Computed values

Crystal; Space group; Functional; Remark; ΔHf [eV atom⁻¹]
In3Se2S; No. 8; SevenNet-0+D3(BJ) (machine-learned potential); -; -0.53
Pd2Co3; R-3m; revPBE; doubtful: it includes the strain energy of another functional's geometry; 0.12